Calculated properties

HSE06@PBE run on Bi4Se3Te3 (Pm), neutral Se vacancy (site 6 of 6), 40-atom cell finished: theoretical widest gap near the Fermi level = 0.561 eV, theoretical gap between filled and empty levels = 0.561 eV
DFT-PBE run on ScGaN2 (R-3m) finished: theoretical widest gap near the Fermi level = 1.490 eV, theoretical gap between filled and empty levels = 1.490 eV
PBEsol+D3(BJ) run on Cd2HgS2Se (Cm) finished: theoretical widest gap near the Fermi level = 0.472 eV, theoretical gap between filled and empty levels = 0.472 eV
HSE06@PBE run on rhombohedral perovskite BiAlO3, neutral Al-on-Bi antisite, 40-atom cell finished: theoretical widest gap near the Fermi level = 4.226 eV, theoretical gap between filled and empty levels = 4.226 eV
PW91 run on MoS2, Fe at the Mo position (FeMo) in a sheet, 8.33% Fe finished: theoretical widest gap near the Fermi level = 0.693 eV, theoretical gap between filled and empty levels = 0.000 eV
hybrid DFT (HSE06) run on Mg3ICl5 (P31m), neutral Mg-on-Cl antisite (site 1 of 2), 27-atom cell finished: theoretical widest gap near the Fermi level = 2.107 eV, theoretical gap between filled and empty levels = 1.240 eV, net spin moment of the cell = 1 μB, largest spin moment on one atom = 0.060 μB
DFT (r2SCAN) run on ordered HfSn0.5Ge0.5O4 (Immm, No. 71), neutral O vacancy defect (VO) (next to 1 Ge, 1 Hf and 1 Sn), 36-atom cell finished: theoretical widest gap near the Fermi level = 1.681 eV, theoretical gap between filled and empty levels = 1.681 eV
PBE0@PBE run on ordered Mg0.5Zn0.5SiN2 (P2_1, No. 4) finished: theoretical widest gap near the Fermi level = 5.641 eV, theoretical gap between filled and empty levels = 5.641 eV